Calculated properties

rhombohedral FeRe3Si4 (R3); PET-OMat-S (machine-learned potential); lowest optical-branch frequency at the BZ center (negative for an imaginary mode) 108.5 cm^-1
Se2V, sheet, under an in-plane biaxial strain of +2.4%; DFT (r2SCAN) (remark: not the ground state); lowest optical-branch frequency at the BZ center (negative for an imaginary mode) 100.8 cm^-1
trigonal BiCuO2 (P3m1); PBE+D3; lowest optical-branch frequency at the BZ center (negative for an imaginary mode) -174.1 cm^-1
cubic LaMgNi2S6 (Fm-3m); PET-OMat-S (machine-learned potential); lowest optical-branch frequency at the BZ center (negative for an imaginary mode) -226.2 cm^-1
cubic perovskite F3KNi, (001)-plane biaxial strain: +1.6%, cell clamped out of plane; CHGNet 0.3.0+D3(BJ) (machine-learned potential); lowest optical-branch frequency at the BZ center (negative for an imaginary mode) 85.54 cm^-1
S2W, sheet, cell parameters taken from WSe2; DFT (PBE); lowest optical-branch frequency at the BZ center (negative for an imaginary mode) 268.3 cm^-1
tetragonal Al4AsP3 (I-42m), (001) in-plane biaxial strain of +0.5%; DFT (PBEsol); lowest optical-branch frequency at the BZ center (negative for an imaginary mode) 120.5 cm^-1; mean electronic dielectric constant ε_∞ 8.632; directionally averaged long-wavelength refractive index 2.938
hexagonal MoS8W3 (P-6m2), (0001)-plane biaxial strain: -4.5%, cell clamped out of plane; PBE+D3(BJ); lowest optical-branch frequency at the BZ center (negative for an imaginary mode) 25.44 cm^-1; mean electronic dielectric constant ε_∞ 12.31; directionally averaged long-wavelength refractive index 3.509
W2Nb3 (Fmmm); DFT (PBEsol); lowest optical-branch frequency at the BZ center (negative for an imaginary mode) 73.15 cm^-1
monoclinic CoGaNa2O4 (C2/m), uniaxially strained by +2.4% along [010]; PET-OMat-S+D3(BJ) (machine-learned potential); lowest optical-branch frequency at the BZ center (negative for an imaginary mode) 176.9 cm^-1
2H-AsIn, (0001) in-plane biaxial strain of -3%; DFT (PBEsol); lowest optical-branch frequency at the BZ center (negative for an imaginary mode) 37.59 cm^-1
tetragonal Al3As2P (I-4m2), uniaxially strained by +3.6% along [001]; DFT (PBE); lowest optical-branch frequency at the BZ center (negative for an imaginary mode) 92.65 cm^-1; mean electronic dielectric constant ε_∞ 9.205